First-principles data

Compound, Case, Method, Remark, Result
"substrate-free ZrO2 film 2 cation layers thick, cut parallel to the (001) plane of the monoclinic P21/c crystal", "relaxed in-plane lattice parameters, as-cut surface areas, clean surfaces", one-shot HSE06 on r²SCAN+rVV10 orbitals and geometries, "not checked against measurements; the film left that phase as it relaxed, and what it became depends on the search", "surface excess energy per unit area relative to the parent crystal, averaged over both sides 0.672 J m-2; E − E(bulk monoclinic P21/c) 562.9 meV per cation"
free-standing (011) slab of polar orthorhombic (Pca21) HfO2 with 3 cation layers, "polar axis: c, adsorbates: none, face labels: as-cut polarization", LDA on r²SCAN+rVV10 geometries, "not checked against measurements; the film left that phase as it relaxed, and what it became depends on the search", "surface excess energy per unit area relative to the parent crystal, averaged over both sides 1.742 J m-2; E − E(bulk monoclinic P21/c) 1394.7 meV per cation; vacuum-level shift on going from the negatively to the positively polarised face -1.34 eV"